DFT results

rev-vdW-DF2 run on amorphous SiO2 with a surface OH density of 4.1 nm⁻², band of the O-H stretch of weakly hydrogen-bonded OH bonded to Si (3 modes per cell) at the reacting site after the step O-H* + HfCl4 → O-HfCl3* + HCl, supercell cross-section 1.5 nm² (remark: not checked against measurements; one small patch, and a learned potential made the glass; the product may have lower forms) finished: IR intensity per cell with the field normal to the surface = 230 km/mol
PBE0-D3(BJ)/SMD//B3LYP-D4 run on water-induced Ga–As bond scission in aqueous Ga(OH)2(H2O)-AsH2 (a molecular model of GaAs), hydrolytic cleavage in neat water with 2 additional explicit waters (remark: this method missed its lab check; includes the metal's uptake of water; the metal may hold too few waters) finished: free energy of the pre-reaction complex with respect to the isolated reactants at 25 °C = -9.1 kJ/mol, relative Gibbs free energy of transition state 1 (H transfer, 25 °C, separated reactants = 0) = 60.2 kJ/mol, free energy ΔG of the uncleaved intermediate (no group other than water added to the metal) measured from the separate reactants at 25 °C = 27.3 kJ/mol, relative Gibbs energy of the post-reaction complex (25 °C, separated reactants as zero) = 11.4 kJ/mol
PBEsol (partly with r2SCAN force constants) + T-matrix and Boltzmann transport run on wurtzite aluminium nitride, Er at the Al position (Er_{Al}), electrically neutral, 1x10^20 defects/cc (remark: the same calculation in r2SCAN missed its lab check) finished: average rate of phonon scattering by defects at 2 THz from bond-stiffness changes alone = 0.80 ns⁻¹, average rate of phonon scattering by defects at 3 THz from bond-stiffness changes alone = 5.3 ns⁻¹, average rate of phonon scattering by defects at 4 THz from bond-stiffness changes alone = 28 ns⁻¹, average rate of phonon scattering by defects at 6 THz from bond-stiffness changes alone = 160 ns⁻¹, average rate of phonon scattering by defects at 8 THz from bond-stiffness changes alone = 70 ns⁻¹, average rate of phonon scattering by defects at 12 THz from bond-stiffness changes alone = 19 ns⁻¹
B2GP-PLYP-D3(BJ)//ωB97X-D3(BJ) run on the gas-phase ion-pair formation e⁻ + SiEt(OMe)2 → SiEt(OMe)⁺ + OCH3⁻ + e⁻ (remark: not checked against measurements) finished: thermodynamic threshold energy at 0 K = 9.53 eV